DFT results

We ran r2SCAN on BeCu2SiSe4(102) (I-42m) and found that its specific surface energy is 0.4 J m-2.

We ran r2SCAN on Al2ZnGeN4(100) (I-4) and found that its specific surface energy is 3.1 J m-2.

We ran r2SCAN on the (01-12) surface of L11 PtAg (R-3m) and found that its specific surface energy is 1.3 J m-2.

When the (0001) surface of Hf5Ge3B (P63/mcm) is calculated with r2SCAN, the specific surface energy is 2.0 J m-2.

We ran r2SCAN on GaCsSb4(001) (Pnma) and found that its specific surface energy is 0.4 J m-2.

We ran r2SCAN on the (112) surface of GaSi4As (P212121) (remark: may be polar) and found that its specific surface energy is 1.1 J m-2.

We ran r2SCAN on AlCuMnLi(100) (F-43m) and found that its specific surface energy is 1.5 J m-2.

When Ga3N2O2F11(100) (C2/m) is calculated with r²SCAN+rVV10, the specific surface energy is 0.1 J m-2.

When the (211) surface of CuSi2BAs4 (I-4) is calculated with r2SCAN (remark: may be polar), the specific surface energy is 0.9 J m-2.

When Ti4LiC3ON(0001) (R3m) is calculated with r2SCAN, the specific surface energy is 0.9 J m-2.

When SnBe2GeP4(001) (I-4) is calculated with r2SCAN (remark: may be polar), the specific surface energy is 1.1 J m-2.

We ran r2SCAN on Sc2SeS(10-10) (P63/mmc) and found that its specific surface energy is 0.9 J m-2.

When the (100) surface of Zr4O5N2 (Aea2) is calculated with r2SCAN, the specific surface energy is 1.5 J m-2.

When Zn4B6O13(111) (I-43m) is calculated with r2SCAN (remark: may be polar), the specific surface energy is 1.3 J m-2.

We ran r²SCAN+rVV10 on the (010) surface of Tl2PdAs4Se8 (P-1) and found that its specific surface energy is 0.3 J m-2.

When Mg2TeS(320) (Pna21) is calculated with r²SCAN+rVV10, the specific surface energy is 0.6 J m-2.

When the (211) surface of CaCoH3 (Pm-3m) is calculated with r2SCAN, the specific surface energy is 1.2 J m-2.

We ran r2SCAN on the (-111) surface of SmWO3N (P-1) and found that its specific surface energy is 1.0 J m-2.

We ran PBEsol on Pd2Ba3S(010) (Cmmm) and found that its specific surface energy is 0.3 J m-2.

We ran r2SCAN on IrNiSi(013) (Pnma) (without spin polarization) and found that its specific surface energy is 2.1 J m-2.

When the (111) surface of CoNi3H8 (Pm-3m) (no spin) is calculated with PBEsol, the specific surface energy is 0.8 J m-2.

When ScBr3(21-30) (P63/mcm) is calculated with r²SCAN+rVV10, the specific surface energy is 0.1 J m-2.

We ran r2SCAN on UPb2BaRb2O9(10-10) (P-3m1) (remark: may be polar) and found that its specific surface energy is 1.1 J m-2.

We ran r2SCAN on InSc3O2(101) (Pmmn) and found that its specific surface energy is 1.0 J m-2.

When AlGaZnGeN4(100) (Pc) is calculated with r2SCAN, the specific surface energy is 2.1 J m-2.

When CrAlBeSe4(103) (Imma) is calculated with PBEsol (remark: may be polar), the specific surface energy is 0.7 J m-2.

We ran r2SCAN on Ti3HfCa4Si4O20(120) (P-1) and found that its specific surface energy is 0.8 J m-2.

We ran r2SCAN on AuZn2TlTe4(110) (I-42m) and found that its specific surface energy is 0.2 J m-2.

We ran r²SCAN+rVV10 on the (100) surface of Ga3OCl5 (P-1) and found that its specific surface energy is 0.2 J m-2.

When the (331) surface of ZnIn6As4Se4 (F-43m) is calculated with r²SCAN+rVV10 (remark: may be polar), the specific surface energy is 0.8 J m-2.

We ran r2SCAN on PbRa2(112) (Pnma) and found that its specific surface energy is 0.5 J m-2.

We ran r²SCAN+rVV10 on Mg4ThAs4(0001) (R-3m) and found that its specific surface energy is 0.8 J m-2.